Simulation summary

A substitutional nitrogen impurity neighboring a substitutional germanium impurity in diamond (carbon) (q = -1, point group Cs) was studied in PBEsol at r²SCAN's lattice, where its average distance between the defect N atom and 2 neighboring C atoms equals 1.377 angstrom.